First-principles data

transition-state theory on RPBE//r2SCAN+rVV10 run on chlorine-terminated Ge(001)-2×1 surface, reaction H2(g) + Cl* → H* + HCl(g) (exchange with a surface group; the two bonds swap partners) at a surface Sn atom next to Ge, 2.56 nm² simulation cell (remark: not checked against measurements) finished: log10 of the reaction rate per free site in s⁻¹ from the gas at 1 Torr and 300 °C = -11.1, log10 of the reaction rate per free site in s⁻¹ from the gas at 1 Torr and 400 °C = -8.8, log10 of the reaction rate per free site in s⁻¹ from the gas at 1 Torr and 500 °C = -7.2
transition-state theory on rev-vdW-DF2//r2SCAN+rVV10 run on Si(111) whose top-layer Si atoms each carry one F, etch step F2(g) → F (on a further Si) + F (on its neighbour Si and a further Si), with the surface's Si-Si parted (the first reaction of F2 near the Si-Si back bond of (*Si)2SiF2; once the site has reacted with 1 F2), in-plane supercell area: 1.15 nm2 (remark: r2SCAN+rVV10 missed its lab check on barriers; a lower path may exist; an adsorbed atom starts beneath the surface; another bond may react more easily) finished: log10 of the reaction rate per free site (s⁻¹) from the gas at 1 Torr and 25 °C = 2.0, log10 of the reaction rate per free site (s⁻¹) from the gas at 1 Torr and 250 °C = 2.6, log10 of the reaction rate per free site (s⁻¹) from the gas at 1 Torr and 600 °C = 3.2
transition-state theory on RPBE//r2SCAN+rVV10 run on a-SiO₂ with Si-CH₃ species at an areal density of 4.1 nm⁻², etch step (*O)3Si(CH3) + H2O(g) → (*O)3Si(OH) + CH4(g) (H2O replacing CH3), Si site, reactant r(Si-O) = 1.61, 1.64, 1.66 Å and r(Si-C) = 1.84 Å, rupture of the 1.84 Å bond, A_cell = 1.45 nm² (remark: r2SCAN+rVV10 missed its lab check on barriers; may include the release of crowding strain; one patch of a glass that a learned potential made; one site of one small amorphous model) finished: log10 of the reaction rate per free site in s⁻¹ from the gas phase at 1 Torr and 25 °C = -33.3, log10 of the reaction rate per free site in s⁻¹ from the gas phase at 1 Torr and 250 °C = -18.2, log10 of the reaction rate per free site in s⁻¹ from the gas phase at 1 Torr and 600 °C = -9.9
transition-state theory on ωB97M-V//r2SCAN+rVV10 run on hydroxylated β-Ga2O3(010), with 5.8 terminal OH and 5.8 bridging OH per nm², reaction O-ZnEt* + H2O → O-Zn(OH)* + C2H6 (co-reactant's ligand exchange; following O-H* + ZnEt2 → O-ZnEt* + C2H6; the grafted Zn is bonded to one O and two OH of the surface), 1.37 nm² cell (remark: r2SCAN+rVV10 missed its lab check on barriers; the barrier may be largely the molecule's release from another site) finished: log10 of the reaction rate per free site in s⁻¹ from the gas at 1 Torr and 100 °C = 3.4, log10 of the reaction rate per free site in s⁻¹ from the gas at 1 Torr and 200 °C = 2.9, log10 of the reaction rate per free site in s⁻¹ from the gas at 1 Torr and 300 °C = 2.7, log10 of the reaction rate per free site in s⁻¹ from the gas at 1 Torr and 400 °C = 2.5, common logarithm of the rate constant in s⁻¹ for the adsorbed reactant to cross the barrier at 100 °C = 5.6, common logarithm of the rate constant in s⁻¹ for the adsorbed reactant to cross the barrier at 200 °C = 7.1
transition-state theory on RPBE//r2SCAN+rVV10 run on 4H-SiC(000-1) covered by adsorbed hydrogen, reaction SiH4(g) + H* → SiH3* + H2(g) (exchange with a surface group; the molecule's Si atom gives one of its own H atoms to the leaving group, and takes the surface's) at a surface C atom, computational cell spanning 0.98 nm^2 (remark: not checked against measurements; a higher saddle may lie on the way; an unconfirmed saddle) finished: log10 of the reaction rate per free site (s⁻¹) from the gas phase at 1 Torr and 1100 °C = -2.7, log10 of the reaction rate per free site (s⁻¹) from the gas phase at 1 Torr and 1350 °C = -0.8, log10 of the reaction rate per free site (s⁻¹) from the gas phase at 1 Torr and 1600 °C = 0.6
transition-state theory on RPBE//r2SCAN+rVV10 run on InF₃ (01-12), ligand transfer F* + HCl → Cl* + HF, which hands Cl to a top In atom (originally bonded to 6 F), in-plane supercell area: 1.17 nm2 (remark: r2SCAN+rVV10 missed its lab check on barriers) finished: log10 of the reaction rate per free site (s⁻¹) from the gas at 1 Torr and 250 °C = 1.2, log10 of the reaction rate per free site (s⁻¹) from the gas at 1 Torr and 350 °C = 1.5
transition-state theory on ωB97M-V//r2SCAN+rVV10 run on In₀.₅Ga₀.₅P(001)-2×2:H, reaction InCH3(g) + H* → InH(CH3)* (insertion in a surface bond) at a surface P atom, one H adsorbed on each dimer, 1.28 nm² slab cell (remark: not checked against measurements; one random arrangement of the alloy) finished: log10 of the reaction rate per free site in s⁻¹ from the gas at 1 Torr and 400 °C = -0.7, log10 of the reaction rate per free site in s⁻¹ from the gas at 1 Torr and 550 °C = -0.1, log10 of the reaction rate per free site in s⁻¹ from the gas at 1 Torr and 700 °C = 0.3, common logarithm of the rate constant in s⁻¹ for the adsorbed reactant to cross the barrier at 400 °C = 4.7, common logarithm of the rate constant in s⁻¹ for the adsorbed reactant to cross the barrier at 550 °C = 6.1, common logarithm of the rate constant in s⁻¹ for the adsorbed reactant to cross the barrier at 700 °C = 7.1
transition-state theory on r2SCAN+rVV10 run on Si0.5Ge0.5(100)-(2×1), with one H on each dimer atom, etch step (*GeH)(*Si)2SiH + H2O(g) → (*Si)2SiH(OH) + *GeH2 (H2O breaking the Si-Ge dimer bond), at the Si that starts bonded to H at 1.49, Si at 2.35, Si at 2.36 and Ge at 2.46 Å, whose 2.46 Å bond breaks, 1.22 nm² cell (remark: this method missed its lab check on barriers; one random arrangement of the alloy) finished: log10 of the reaction rate per free site in s⁻¹ from the gas phase at 1 Torr and 25 °C = -13.7, log10 of the reaction rate per free site in s⁻¹ from the gas phase at 1 Torr and 250 °C = -6.6, log10 of the reaction rate per free site in s⁻¹ from the gas phase at 1 Torr and 600 °C = -2.8, log10 of the rate constant in s⁻¹ for passage from the adsorbed state through the TS at 25 °C = -7.9, log10 of the rate constant in s⁻¹ for passage from the adsorbed state through the TS at 250 °C = 0.1
transition-state theory on RPBE//r2SCAN+rVV10 run on clean silver (111) surface, reaction MoO2Cl2 → MoO2Cl* + Cl* (dissociative adsorption), 1.15 nm² simulation cell (remark: r2SCAN+rVV10 missed its lab check on barriers; the saddle may be that of another motion) finished: log10 of the reaction rate per free site in s⁻¹ from the gas at 1 Torr and 300 °C = -6.0, log10 of the reaction rate per free site in s⁻¹ from the gas at 1 Torr and 400 °C = -4.9
transition-state theory on HSE06-D3(BJ)//r2SCAN+rVV10 with a ωB97M-V cluster correction run on Si₀.₂₅Ge₀.₇₅(001)-(2×1) with H background coverage around the reaction site, reaction SiH2Cl2(g) → SiH2Cl* + Cl* (dissociative adsorption) at the two atoms of one dimer (bare Si and bare Si), 2.51 nm² simulation cell (remark: r2SCAN+rVV10 missed its lab check on barriers; one random arrangement of the alloy) finished: log10 of the reaction rate per free site in s⁻¹ from the gas at 1 Torr and 300 °C = 4.0, log10 of the reaction rate per free site in s⁻¹ from the gas at 1 Torr and 400 °C = 3.6, log10 of the reaction rate per free site in s⁻¹ from the gas at 1 Torr and 500 °C = 3.3, common logarithm of the rate constant in s⁻¹ for the adsorbed reactant to cross the barrier at 300 °C = 10.3, common logarithm of the rate constant in s⁻¹ for the adsorbed reactant to cross the barrier at 400 °C = 10.5, common logarithm of the rate constant in s⁻¹ for the adsorbed reactant to cross the barrier at 500 °C = 10.6
transition-state theory on rev-vdW-DF2//r2SCAN+rVV10 run on uncovered monoclinic HfO₂ (-111), etch step CH2F2(g) → CH2F (on 1 Hf and 1 O) + F (on 1 Hf) (CH2F2 breaking its C-F bond), in-plane supercell area: 1.31 nm2 (remark: not checked against measurements) finished: log10 of the reaction rate per free site (s⁻¹) from the gas at 1 Torr and 25 °C = -8.2, log10 of the reaction rate per free site (s⁻¹) from the gas at 1 Torr and 250 °C = -4.1, log10 of the reaction rate per free site (s⁻¹) from the gas at 1 Torr and 600 °C = -1.7, lg(k/s⁻¹) at 25 °C, reactant already adsorbed = -6.3, lg(k/s⁻¹) at 250 °C, reactant already adsorbed = 1.9, lg(k/s⁻¹) at 600 °C, reactant already adsorbed = 6.4
transition-state theory on rev-vdW-DF2//r2SCAN+rVV10 run on (10-10) face of AlN with no preadsorbed species, etch step *NH + HBr(g) → Br (on 1 Al) + *NH-H (HBr splitting its H-Br bond; once the site has reacted with 1 HBr), lateral cell size: 0.93 nm² (remark: not checked against measurements) finished: log10 of the reaction rate per free site in s⁻¹ from the gas phase at 1 Torr and 600 °C = 4.5, log10 of the rate constant in s⁻¹ for passage from the adsorbed state through the TS at 25 °C = 7.0, log10 of the rate constant in s⁻¹ for passage from the adsorbed state through the TS at 250 °C = 9.3, log10 of the rate constant in s⁻¹ for passage from the adsorbed state through the TS at 600 °C = 10.5
transition-state theory on HSE06-D3(BJ)//r2SCAN+rVV10 with a CCSD(T) cluster correction run on Ge(111) whose top-layer Ge atoms each carry one Cl, etch step H(g) → H (on its neighbour Ge), with none of the surface's bonds parted (the first reaction of H• near the Ge-Ge back bond of (*Ge)3GeCl), in-plane supercell area: 1.25 nm2 (remark: this method missed its lab check on barriers; a lower path may exist; another bond may react more easily; semilocal DFT tends to lower or remove radicals' barriers; the saddle may be that of another motion) finished: log10 of the reaction rate per free site (s⁻¹) from the gas at 1 Torr and 25 °C = 1.9, log10 of the reaction rate per free site (s⁻¹) from the gas at 1 Torr and 250 °C = 3.3, log10 of the reaction rate per free site (s⁻¹) from the gas at 1 Torr and 600 °C = 4.1
transition-state theory on RPBE//r2SCAN+rVV10 run on β-Si₃N₄(0001) passivated by 6.0 NH₂ and 6.0 NH per nm², etch step (*N)2(*NH)SiF + COF2(g) → (*N)2SiF2 + *NH(COF) (COF2 breaking the Si-N back bond (to *NH)), in-plane supercell area: 1.50 nm2 (remark: r2SCAN+rVV10 missed its lab check on barriers) finished: log10 of the reaction rate per free site (s⁻¹) from the gas at 1 Torr and 25 °C = -57.6, log10 of the reaction rate per free site (s⁻¹) from the gas at 1 Torr and 250 °C = -32.9, log10 of the reaction rate per free site (s⁻¹) from the gas at 1 Torr and 600 °C = -19.7
transition-state theory on HSE06-D3(BJ)//r2SCAN+rVV10 run on NiCl₂ (10-14), ligand transfer Cl* + CF3COOH → CF3COO* + HCl, which hands CF3COO to a top Ni atom (originally bonded to 5 Cl), in-plane supercell area: 1.44 nm2 (remark: r2SCAN+rVV10 missed its lab check on barriers; a lower path may exist; the products lie above the transition state) finished: log10 of the reaction rate per free site (s⁻¹) from the gas at 1 Torr and 150 °C = -2.2, log10 of the reaction rate per free site (s⁻¹) from the gas at 1 Torr and 250 °C = -1.7, log10 of the reaction rate per free site (s⁻¹) from the gas at 1 Torr and 350 °C = -1.4, lg(k/s⁻¹) at 150 °C, reactant already adsorbed = 1.1, lg(k/s⁻¹) at 250 °C, reactant already adsorbed = 3.3, lg(k/s⁻¹) at 350 °C, reactant already adsorbed = 4.9
transition-state theory on r2SCAN+rVV10 run on bare copper (100) facet, etch step NF3(g) → F (on 2 Cu) + NF2 (on 3 Cu) (NF3 breaking its N-F bond), in-plane supercell area: 1.01 nm2 (remark: not checked against measurements) finished: log10 of the reaction rate per free site (s⁻¹) from the gas at 1 Torr and 25 °C = 4.4, log10 of the reaction rate per free site (s⁻¹) from the gas at 1 Torr and 250 °C = 3.6, log10 of the reaction rate per free site (s⁻¹) from the gas at 1 Torr and 600 °C = 3.5, lg(k/s⁻¹) at 25 °C, reactant already adsorbed = 10.8, lg(k/s⁻¹) at 250 °C, reactant already adsorbed = 11.7, lg(k/s⁻¹) at 600 °C, reactant already adsorbed = 12.2